{"compound": "S substituting for Al at the Σ3 (111)[1-10] symmetric tilt grain boundary in RuAl with the CsCl structure", "system": "replacing Al at the most open boundary site, coverage of one solute atom per 0.62 nm²", "method": "r²SCAN", "remark": "not checked against measurements", "energy of the segregated solute minus that of the solute on a substitutional site in bulk RuAl [eV]": 0.68}
{"compound": "Ru-site Cl at the commensurate RuAl(110)/TiN(111) heterointerface, Ti-terminated on the TiN side", "system": "area per solute 1.64 nm², supercell with 13:21 surface cells, rotation angle 11.3°, in-plane strains in TiN of 1.7% and -1.2%", "method": "GGA-PBEsol", "remark": "not checked against measurements; an idealized interface, with no sites tried inside the TiN", "solute binding energy at the most stable site relative to a substitutional site in bulk RuAl, negative if bound [eV]": -1.47}